First-principles data

ωB97M-V//r²SCAN+rVV10 predicts that the ligand transfer F* + SiCl2(CH3)2 → Cl* + SiFCl(CH3)2, which hands Cl to a top Ga atom (originally bonded to 3 F and 2 O) on (010) surface of fluorinated β-Ga₂O₃, 11.6 F atoms/nm² (1.37 nm^2 surface supercell) (remark: r2SCAN+rVV10 missed its lab check on barriers; the surface is metastable, as it has a lower form) has an Ea from the adsorbed state of 0.14 eV, a ΔETS (relative to the separated reactants) of -0.80 eV and a reverse barrier height referenced to the adsorbed products of 0.42 eV.
r²SCAN+rVV10 predicts that the etch step (*Ge)2(*GeH)Ge• + CH2F2(g) → (*Ge)2(*GeH)GeF + CH2F(g) (the dangling bond taking F from CH2F2) on (100) germanium with a 2×1 dimer reconstruction and every dimer atom singly H-terminated (supercell cross-section 1.28 nm²) (remark: this method missed its lab check on barriers; semilocal DFT tends to lower or remove radicals' barriers) has an Ea (from the adsorbed state) of 1.22 eV, a ΔETS vs. isolated reactants of 1.00 eV, a reverse activation barrier with respect to the adsorbed final state of 0.96 eV and a ΔE_overall (maximum of later-state minus earlier-state energy, incl. desorption) of 1.22 eV.
HSE06-D3(BJ)//r²SCAN+rVV10 with a CCSD(T) cluster correction gives the etch step (*O)3Si(OH) + H2O(g) + H2O(g) → (*O)2Si(OH)2 + *OH + H2O(g) (H2O breaking the Si-O back bond, with a second H2O as the proton's relay) on (10-10) face of α-quartz SiO₂ carrying 7.6 vicinal silanol groups per nm² (supercell cross-section 1.31 nm²) (remark: r2SCAN+rVV10 missed its lab check on barriers; a lower path may exist) an Ea (from the adsorbed state) of 2.55 eV, a ΔETS vs. isolated reactants of 1.35 eV and a reverse activation barrier with respect to the adsorbed final state of 0.13 eV.
ωB97M-V//r²SCAN+rVV10 predicts that the reaction PCl3(g) → PCl2* + Cl* (dissociative adsorption) at neighbouring atoms of two dimers in one row (bare Si and bare Si) on H-terminated Si(001)-(2×1) except at the reaction site (periodic surface cell, 2.36 nm²) (remark: r2SCAN+rVV10 missed its lab check on barriers) has an Ea from the adsorbed state of 0.09 eV, an energy of the transition state above the separated reactants of -1.14 eV and an energy barrier of the reverse step of 2.62 eV.